Computed values

We ran SevenNet-0 (machine-learned potential) on Mg6ZnSn (space group P4/mmm, #123) and found that its bulk elastic modulus is 40 GPa.
When Ti4MoN5 (space group R-3m, #166) (uniaxial strain ∥ [0001]: +3%) is calculated with GFN1-xTB (tight binding), the strain energy per atom is 3.507 meV atom⁻¹ and the σ (uniaxial, tension positive) is 3.351 GPa.